Simulation summary

[HSE06] rhombohedral VTa2C2 [R-3m, rhombohedral], (11-20) surface, d_slab = 6.1 Å: WF = 3.45 eV
[PBEsol] cubic Zn2AgSc [Fm-3m, cubic], (110) surface, d_slab = 13.5 Å: WF = 4.04 eV
[LDA] HfTiNi2 [P21/m], (010) surface, 7.9 Å film: WF = 4.35 eV
[r2SCAN] orthorhombic NaO3 [Imm2, orthorhombic], (010) surface, d_slab = 16.2 Å: WF = 5.52 eV